DFT results

Task: estimate the PBEsol+DMFT result for cubic manganese rhodium bismuth antimonide Mn4Rh4BiSb3 (P-43m, cubic).
Answer: highest long-lived on-site d-electron moment in the paramagnetic (PM) phase 3.745 Bohr magnetons and largest instantaneous d-shell magnetic moment 3.874 Bohr magnetons